DFT results

V2Zr3C5 in R-3m, No. 166, neutral v_C defect (next to 6 V), vs. pure elements, 40 atoms/cell; HSE06 hybrid DFT (remark: doubtful: it includes the strain energy of another functional's geometry); formation energy -0.8 eV
InGa5AlSb7 in Cm, neutral Ga vacancy (site 3 of 5), 42-atom cell, from the pure elements; r2SCAN meta-GGA; formation energy 2.5 eV
SnCdPb6S8 in P2/m, No. 10, neutral V_Pb defect (site 1 of 4), vs. pure elements, 32 atoms/cell; PET-MAD-S 1.6 (machine-learned potential); formation energy 1.2 eV
ScY2As2 in P4/mbm, No. 127, neutral V_Y defect, vs. pure elements, 30 atoms/cell; DFT-LDA (remark: doubtful: it includes the strain energy of another functional's geometry); formation energy 2.8 eV
Cd3Mg3S2Se4 in Cm, No. 8, neutral V_Se defect (site 4 of 4), vs. pure elements, 36 atoms/cell; MACE-MPA-0 (machine-learned potential); formation energy 3.7 eV
Al2Mg3Se6 in R3, No. 146, neutral Al_i defect, vs. pure elements, 33 atoms/cell; DFT (PBEsol); formation energy 1.8 eV
Bi2Rh3S2 in R-3m, No. 166, neutral V_Rh defect, vs. pure elements, 28 atoms/cell; r2SCAN+SOC; formation energy 0.1 eV
β-silicon nitride, neutral Si_i defect, 28-atom host supercell, N-rich regime; PET-OMat-S (machine-learned potential); formation energy 8.9 eV
Al5Ge in Cmmm, No. 65, neutral V_Ge defect, 36-atom host supercell, Ge-rich regime; DFT (PBEsol); formation energy 0.5 eV
WNb2HfN4 in P-6m2, No. 187, neutral V_W defect, vs. pure elements, 32 atoms/cell; SOGGA11; formation energy -0.7 eV
EuSeO3Cl in Pnma, No. 62, neutral Se_Cl defect, vs. pure elements, 24 atoms/cell; r2SCAN meta-GGA; formation energy 2.8 eV
Y2SSe2 in Cmcm, No. 63, neutral He_i defect, vs. pure elements, 30 atoms/cell; DFT (PBEsol); formation energy 1.0 eV
Al5InPAs5 in P3m1, No. 156, neutral As_i defect, vs. pure elements, 48 atoms/cell; PET-OMat-S (machine-learned potential); formation energy 2.6 eV
Ga2Au3Ba in P6/mmm, No. 191, neutral H_i defect, vs. pure elements, 36 atoms/cell; DFT (PBEsol); formation energy 0.2 eV
GaCu3Hf2 in Fmmm, No. 69, neutral V_Hf defect (next to 10 Cu, 2 Ga and 2 Hf), vs. pure elements, 36 atoms/cell; N12 (remark: doubtful: it includes the strain energy of another functional's geometry); formation energy 3.0 eV
GaZn3Sr4 in Pmm2, No. 25, neutral V_Sr defect (next to 4 Ga and 3 Zn), vs. pure elements, 32 atoms/cell; r2SCAN meta-GGA; formation energy 1.9 eV
In5MgSe8 in I-4m2, No. 119, neutral V_Se defect (next to 3 In and 1 Mg), vs. pure elements, 28 atoms/cell; DFT-LDA (remark: doubtful: it includes the strain energy of another functional's geometry); formation energy 2.8 eV
RbIrPoO6 in P312, neutral Po interstitial, 27-atom cell, from the pure elements; DFT (PBEsol); formation energy 1.2 eV
Pd2TiSc in P4/mmm, No. 123, neutral V_Pd defect, vs. pure elements, 32 atoms/cell; DFT (PBEsol); formation energy 2.1 eV
TiMoTe4 in P-6m2, No. 187, neutral Li_i defect, vs. pure elements, 24 atoms/cell; r2SCAN meta-GGA (remark: doubtful: it includes the strain energy of another functional's geometry); formation energy -1.2 eV
MgZnO2 in C222, neutral Mg vacancy (site 2 of 2), 24-atom cell, from the pure elements; DFT (PBEsol); formation energy 8.1 eV
Ni3Co2IrSi6 in Pmm2, No. 25, neutral V_Ir defect, vs. pure elements, 48 atoms/cell; SevenNet-0 (machine-learned potential); formation energy 1.3 eV
IrRuMo3W3 in R3, No. 146, neutral Ru_Ir defect, vs. pure elements, 32 atoms/cell; HSE06 hybrid DFT (remark: doubtful: it includes the strain energy of another functional's geometry); formation energy 0.5 eV
TiHfSc14 in Amm2, No. 38, neutral C_i defect, vs. pure elements, 32 atoms/cell; HSE06 hybrid DFT (remark: doubtful: it includes the strain energy of another functional's geometry); formation energy -1.5 eV
Ni5Ir4 in I4/mmm, No. 139, neutral V_Ni defect (next to 8 Ir and 4 Ni), 27-atom host supercell, Ni-rich regime; PET-OMat-S (machine-learned potential); formation energy 1.3 eV
Pd9TaSb2 in P4/mmm, No. 123, neutral Ta_Pd defect (site 4 of 4), vs. pure elements, 24 atoms/cell; PET-OMAD-S (machine-learned potential); formation energy 1.0 eV
CsPS3 in Immm, No. 71, neutral V_S defect (4-fold site), vs. pure elements, 40 atoms/cell; PBEsol+D3 (remark: doubtful: it includes the strain energy of another functional's geometry); formation energy 1.1 eV
Pd6CaAs4 in P-6m2, No. 187, neutral V_Pd defect (11-fold site), vs. pure elements, 33 atoms/cell; TM (remark: doubtful: it includes the strain energy of another functional's geometry); formation energy 1.3 eV
In9AgNi5 in P31m, No. 157, neutral V_In defect (next to 1 Ag, 6 In and 5 Ni), vs. pure elements, 30 atoms/cell; r2SCAN meta-GGA; formation energy 1.6 eV
ZrY2N3 in I4/mmm, No. 139, neutral O_i defect, vs. pure elements, 30 atoms/cell; r2SCAN meta-GGA; formation energy -1.6 eV
MgB2C2 in Pnnm, No. 58, neutral C_B defect, vs. pure elements, 60 atoms/cell; r2SCAN meta-GGA; formation energy 1.8 eV
FeNi6Ge in P4/mmm, neutral Ge vacancy, 32-atom cell, from the pure elements; r2SCAN+rVV10; formation energy 2.5 eV